Simulation summary

crystal & space group & functional & remark & activation barrier Ea for dissociative adsorption of NH₃(g) calculated with the r2SCAN functional [eV] \\
\hline
AlGaCu₂O₄(101̄0) surface & P3̄m1, No. 164 & r²SCAN & on (10−10) & 0.00 \\